First-principles data

With RPBE ΔSCF on r²SCAN+rVV10 geometries, we obtain for a surface Ru atom (bonded to H and 9 Ru, and to C of the adsorbate; 1.2 Å below the adsorbate-free surface's top heavy atom) beside intact adsorbed Pt(MeCp)Me3 on Ru(0001) with a quarter monolayer of atomic oxygen adsorbed at hcp hollows in a (2×2) arrangement (θ = 0.99 nm⁻²) (remark: its lab check passed, but had no case like this; partly dissociated, with a bond stretched by over 18%) an EB(Ru 3d5/2) (EF = 0, calibrated to one experimental line) of 279.67 eV and a Ru 3d5/2 binding energy shift relative to the substrate peak of -0.32 eV.
Calculations on a surface Ru atom (bonded to 6 Al and 4 Ru, and to Cl of the adsorbate; level with the adsorbate-free surface's top heavy atom; one of 4 alike) beside reacted PCl3 (split into P (on Al and Ru) and 3 × Cl (on Al and Ru)) on bare RuAl(110) (coverage 1.00 per nm²) with PBEsol ΔSCF on r²SCAN+rVV10 geometries (remark: its lab check passed, but had no case like this; its calibration, in a metal, may not carry over; other products may be lower) yield an EB(Ru 3d5/2) (EF = 0, calibrated to one experimental line) of 278.68 eV.